* LaRh2Pt3 [Cmmm]: MACE-MPA-0 (machine-learned potential) bulk modulus 181 GPa
* ordered Ga0.75Al0.25Sb [Amm2]: DFT-LDA (remark: doubtful: the gap is so narrow that the bands may be crossed or inverted) calculated bandgap 0.03 eV